Compound  Case  Theory  Remark  Partial charge of the reacting H atom at the transition state from Bader analysis [e]  Partial charge of the reacting Mo atom at the transition state from Bader analysis [e]  Partial charge of the reacting N atom at the transition state from Bader analysis [e]
disordered RuO2 layer on Ru(0001), with 3.8 OH per nm² (a model of ruthenium's native oxide)  reaction O-H* + Mo(NMe2)4 → O-Mo(NMe2)3* + HNMe2 (Mo(NMe2)4 = tetrakis(dimethylamido)molybdenum), 1.57 nm² cell  r²SCAN+rVV10  one patch of a glass that a learned potential made  0.58  2.42  -1.15